DFT (PBEsol) predicts that Cu2SiSe3 in Imm2, orthorhombic has an atomic volume of 20 Å^3/atom.